Calculated properties

GaAgCs₂F₆ [Fm3̄m, #225] by HSE06+D3 → E_form -2.62 eV per atom
MnBi₂Se₄ [C2/m, #12] by r²SCAN → E_form -0.57 eV per atom